DFT results

## ordered In0.5Ga0.5P (space group Pna2_1, #33)
an optimally tuned hybrid (PBE-based) results
tuned share of exact exchange at short range: 21.1 %
spread of the Wannier function that it's tuned on: 3.89 Å²

## HfSnO4 (space group Cmmm)
an optimally tuned hybrid (PBE-based) results
tuned share of exact exchange at short range: 26.0 %
spread of the Wannier function that it's tuned on: 0.93 Å²

## In1 Sb1 Te3 (space group R3m, #160)
an optimally tuned hybrid (PBE-based) results
tuned share of exact exchange at short range: 19.9 %
spread of the Wannier function that it's tuned on: 5.18 Å²

## cubic diindium trioxide
an optimally tuned hybrid (PBE-based) results
tuned share of exact exchange at short range: 22.1 %
spread of the Wannier function that it's tuned on: 1.40 Å²

## Ag2 Hg1 S3 Si1 Te1 (space group Cm, #8)
an optimally tuned hybrid (PBE-based) results
tuned share of exact exchange at short range: 29.5 %
spread of the Wannier function that it's tuned on: 2.96 Å²

## chalcopyrite BeSiAs2 (space group I-42d, #122)
an optimally tuned hybrid (PBE-based) results
tuned share of exact exchange at short range: 27.2 %
spread of the Wannier function that it's tuned on: 2.97 Å²

## tristrontium tungstate (space group P2_1/c, #14)
an optimally tuned hybrid (PBE-based) results
tuned share of exact exchange at short range: 23.9 %
spread of the Wannier function that it's tuned on: 1.27 Å²

## B1 Cd1 Cu1 S3 (space group Cc, #9)
an optimally tuned hybrid (PBE-based) results
tuned share of exact exchange at short range: 25.8 %
spread of the Wannier function that it's tuned on: 0.86 Å²

## Ga1 Ge1 Li2 N1 O3 (space group Pmn2_1, #31)
an optimally tuned hybrid (PBE-based) results
tuned share of exact exchange at short range: 26.9 %
spread of the Wannier function that it's tuned on: 1.40 Å²

## barium orthotellurate (space group P2_1/c, #14)
an optimally tuned hybrid (PBE-based) results
tuned share of exact exchange at short range: 25.0 %
spread of the Wannier function that it's tuned on: 1.72 Å²

## Cd1 Hg1 S4 Zn2 (space group I-42m, #121)
an optimally tuned hybrid (PBE-based) results
tuned share of exact exchange at short range: 28.5 %
spread of the Wannier function that it's tuned on: 3.40 Å²

## Cu2 S2 Si1 Te2 Zn1 (space group C2, #5)
an optimally tuned hybrid (PBE-based) results
tuned share of exact exchange at short range: 26.4 %
spread of the Wannier function that it's tuned on: 0.76 Å²

## Bi3 Cl1 S4 (space group R3m, #160)
an optimally tuned hybrid (PBE-based) results
tuned share of exact exchange at short range: 18.0 %
spread of the Wannier function that it's tuned on: 3.66 Å²